DFT results

We ran LAK on r²SCAN+rVV10 geometries on 2H-MoS2 (P63/mmc) with Zr on 12.5% of the Mo sites (2.3×10²¹ cm⁻³) (bulk layered crystal, periodic array of neutral dopants, at the undoped r2SCAN+rVV10 lattice, no spin-orbit coupling) (remark: not checked against measurements) and found that its K conduction valley energy referenced to the CBM in the undoped host is 0.039 eV.